orthorhombic Sn2SeTe (Pmmn), on the lattice of Pb2SeTe
functional: HSE06
density of states N(E) averaged over approximately EF ± 0.2 eV: 0.035 states/eV per atom

orthorhombic Rh3Al5 (Cmm2), on the lattice of Ag3Al5
functional: LDA
density of states N(E) averaged over approximately EF ± 0.2 eV: 0.517 states/eV per atom

hexagonal Zr2Zn2GaAl (P-6m2)
functional: LDA
density of states N(E) averaged over approximately EF ± 0.2 eV: 0.379 states/eV per atom

TaMnRh2 (P4/mmm)
functional: LDA
density of states N(E) averaged over approximately EF ± 0.2 eV: 0.807 states/eV per atom
average electron speed at the Fermi level: 4.427 10⁵ m/s
spin polarisation near the Fermi level: -27.29 %
maximum local spin moment: 2.030 μB

Ti2RuCu (Fm-3m)
functional: HSE06
density of states N(E) averaged over approximately EF ± 0.2 eV: 0.534 states/eV per atom
average electron speed at the Fermi level: 3.815 10⁵ m/s
Hill shear modulus: 56.22 GPa
VRH Young's modulus: 153.2 GPa
single-crystal elastic constant C11: 230.5 GPa
single-crystal elastic constant C12: 164.0 GPa

tetragonal YAg5As (P4/mmm)
functional: r2SCAN
density of states N(E) averaged over approximately EF ± 0.2 eV: 0.422 states/eV per atom

tetragonal Co4Ni5 (I4/mmm)
functional: LDA+SOC
density of states N(E) averaged over approximately EF ± 0.2 eV: 1.063 states/eV per atom
maximum local spin moment: 1.577 μB
largest magnitude of the atomic orbital moment μL: 0.066 μB

CaAuZn2Ge (I4mm)
functional: HSE12s
density of states N(E) averaged over approximately EF ± 0.2 eV: 0.285 states/eV per atom

orthorhombic V2GeSi3 (Amm2)
functional: MS-PBEl
density of states N(E) averaged over approximately EF ± 0.2 eV: 0.410 states/eV per atom

monoclinic Ba2N2Br (C2/c), -2.4% uniaxial strain along [100], other dimensions held
functional: N12
density of states N(E) averaged over approximately EF ± 0.2 eV: 0.473 states/eV per atom

rhombohedral In4BAs5 (R3m), on the lattice of Ga4BAs5
functional: r2SCAN
density of states N(E) averaged over approximately EF ± 0.2 eV: 0.039 states/eV per atom

CaCd3 (Pm-3m), on the lattice of CaIn3
functional: LDA
density of states N(E) averaged over approximately EF ± 0.2 eV: 0.578 states/eV per atom
average electron speed at the Fermi level: 7.869 10⁵ m/s